First-principles data

We ran PBE0-D3(BJ) on r2SCAN+rVV10 geometries on the reaction B-C + HBr → B-Br + H-C of one molecule with one B-C bond in amorphous Si₂₈B₂₄N₅₄C₈H₁₀ cell representing SiBCN with 8 at.% H (at one 1.57 Å bond picked as typical, with the attacked B bonded to 2 N and 1 C, and the leaving C to 2 B and 2 Si at angles of 108°, 113° and 114° to the bond) (remark: not checked against measurements; the glass is a bond-switching model; this glass's gap and easiest reactions may be those of defects) and found that its relative energy ΔE of the reactant complex (free gas + empty glass = 0) is 1.80 eV.
When the band of the antisymmetric Ru-C stretch of C bonded to O and Ru (one mode per cell) at the reacting site after the step O-Ru(C5H5)(CO)2* + H2O → O-Ru(OH)(CO)2* + CpH (earlier: RuCpEt(CO)2 binds at O-H and loses Et as C2H6) on hydroxylated (101) face of α-cristobalite SiO₂ with 4.9 OH nm⁻² present as single silanols (1.6 nm² cell) is calculated with rev-vdW-DF2 (remark: the product may have lower forms), the average length of the bonds undergoing the stretching vibration is 1.832 Å.
We ran optB86b-vdW on r2SCAN geometries on vacancy-mediated osmium diffusion in WC in P6̄m2 (on W's site, paired with a vacancy of W) (remark: not checked against measurements; activation energies built on it missed their lab check) and found that its diffusion barrier along [001] is 4.25 eV, its upper bound on the barrier to 3D long-range migration, Em is 4.67 eV and its energy of the highest solute–vacancy exchange transition state above the lowest-energy solute–vacancy pair is 2.99 eV.
We ran r2SCAN+rVV10 with HSE06 band edges on Be_Ga in AlGaSb₂ in P4̄m2 (an ordered alloy, with the pure elements as reservoirs) (remark: not checked against measurements) and found that its midgap formation energy is 0.55 eV and its favored charge state for the Fermi level at the gap center is -1 e.
We ran HSE06-D3(BJ)//r2SCAN+rVV10 on the reaction Ni* + 2 HCl(g) + pyridine(g) → Ni vacancy holding 2 H + NiCl2(py)(g) (py = pyridine) at a top Ni atom (originally bonded to 5 O) on clean NiO(100) surface (1.38 nm² cell) (remark: not checked against measurements) and found that its energy of the overall reaction per atom removed is -0.72 eV.
When interstitial O next to a vacancy of Cu in Cu3Al in Pmmn (vacancy on the 4e Cu site, with the a axis shorter than b) is calculated with LAK + defect scattering theory (remark: not checked against measurements), the direction-averaged residual resistivity per atomic percent in the dilute limit is 13.0 μΩ cm per at.%.
We ran r2SCAN with HSE06 band edges on Ti on Al's site in Ga7AlAs8 in F-43m (an ordered alloy) (remark: spin-orbit coupling matters here, and is left out; less sure for a partly filled d or f shell; this method missed its lab check) and found that its (0/+1) CTL above the VBM is 0.62 eV, its (0/+1) CTL below the CBM is 0.86 eV, its (−1/0) CTL above the VBM is 1.25 eV and its (−1/0) CTL below the CBM is 0.23 eV.
We ran r²SCAN on the (Si_In + Vac_Ga) complex in CuAu-I ordered GaInAs₂ in P4̄m2 (In and Ga in alternate (001) planes (the real alloy is mostly random), charge -2, C1 symmetry, local vibrational mode: the highest of 3) and found that its fraction of the mode's kinetic energy localized on the defect's Si atom is 0.83, its squared amplitude of the normalised mass-weighted eigenvector on one As atom at a distance of 2.37 Å from the defect Si is 0.11, its squared amplitude of the normalised mass-weighted eigenvector on one As atom at a distance of 2.42 Å from the defect Si is 0.04 and its inclination to the c axis of the motion of the silicon atom in the defect is 42 °.
We ran r2SCAN+rVV10 on Sn-doped t-HfO₂ (P42/nmc, 6.25% Sn on cation sites) (clamped to the polar phase's (001) plane at 0% biaxial strain, in its own lowest orientation, one quasi-random Hf30Sn2O64 cell) (remark: this method missed its lab check; the tetragonal cell is distorted, and is tetragonal only on average) and found that its mean static relative permittivity at constant strain is 39.0, its static permittivity normal to the film at fixed strain, with its fourfold axis in the film's plane is 56.6, its lowest principal clamped static permittivity ε^S is 17.1, its intermediate principal static dielectric constant (strain-clamped) is 43.2 and its maximum principal static dielectric constant, strain-clamped is 56.7.
We ran HSE06 on an O vacancy plus H close to the interface between monoclinic-phase HfO₂(001) and amorphous SiO₂ (0.6 Å into the amorphous SiO2 from interface 1) (remark: one site in one model; the passivant doesn't stay bonded at the defect; a nearby site is lower; a lower state of another sort isn't counted; includes a wider rearrangement of the stack; not checked against measurements) and found that its binding energy (positive if bound) relative to interstitial H 3.2 Å into the amorphous SiO2 (Fermi level at the VBM of monoclinic HfO2) is -1.33 eV and its binding energy (positive if bound) relative to interstitial H 3.2 Å into the amorphous SiO2 (Fermi level at mid-gap of monoclinic HfO2) is -1.33 eV.
We ran HSE06 on Sr on Ga's site in wurtzite GaN in P63mc (charge +1, spin 1, about Cs symmetry, nucleus: Ga with 4 N at 1.93 to 1.95 Å, 3.33 Å from the atom with the most spin, mean of 2 alike) and found that its ⁶⁹Ga quadrupolar coupling constant CQ is -4.35 MHz, its η is 0.36, its spin density integrated over the atom's Voronoi cell is -0.002 electrons, its l = 0 projected spin population in the atom's PAW sphere is -0.001 electrons and its site-projected net spin of p character (PAW sphere) is -0.001 electrons.
When migration of the niobium interstitial in AlTi₂N in P6₃/mmc is calculated with RPBE on r2SCAN geometries (remark: not checked against measurements), the in-plane migration barrier, (001) plane is 0.57 eV and the solution energy at the highest saddle point, relative to bulk Nb is 3.77 eV.
We ran HSE06//r2SCAN+rVV10 on 4H-SiC(000-1), with one H on each top C atom, after replacing 9.2 H per nm² by Br (0.98 nm² cell) (remark: a rebuilt layer, which a real surface needn't reach; on the hexagonally stacked one of this polytype's two terraces; r2SCAN+rVV10 missed its lab check on level shifts) and found that its VBM of the upper half of the slab vs. vacuum is -5.57 eV and its local LUMO energy in the slab's upper half (vacuum level as zero) is -3.41 eV.
We ran r²SCAN on zinc at the coincidence-lattice interface of molybdenum (110) with the (0001) face of β-phase Si₃N₄ (substituting for Mo 1.2 Å from the interface plane, one solute atom per 1.05 nm², matched at 15:2 surface cells, rotated by 19.5°, Si3N4 strained by 3.6% and 1.5%) (remark: not checked against measurements; an idealized interface, with no sites tried inside the Si3N4) and found that its solute segregation energy, referenced to a substitutional site in bulk Mo (negative values favour segregation) is -0.77 eV.
We ran r2SCAN-D4//ωB97X-D3(BJ) on the gas-phase addition reaction of MoOCl₄ with H₂S giving Mo(OH)(SH)Cl₄ (remark: not checked against measurements) and found that its molar reaction enthalpy ΔrH at T = 298 K is 64.5 kJ/mol.
When a Ga atom (bonded to 4 O; 2.64 Å from the defect) at interstitial H (charge -1; as H on metal; nearest metals In at 1.8 Å, In at 1.9 Å, Ga at 2.6 Å, Ga at 3.0 Å and Ga at 3.1 Å) in amorphous In-Ga-O with In:Ga = 1:2 is calculated with r²SCAN (remark: such values missed their lab check; a learned potential made the glass; usually not the lowest form at this charge; includes a lasting rearrangement of the glass), the ⁷¹Ga NMR quadrupolar coupling parameter C_Q is 19.1 MHz and the quadrupole asymmetry parameter η is 0.80.